| Compound | Space group | System | Functional | Energy relative to the unstrained structure [meV atom⁻¹] | Tension-positive uniaxial stress [GPa] |
|---|---|---|---|---|---|
| TiHf₂GeO₈ | P2, monoclinic | -0.75% uniaxial strain along [001] | GGA-PBEsol | 0.264 | -0.802 |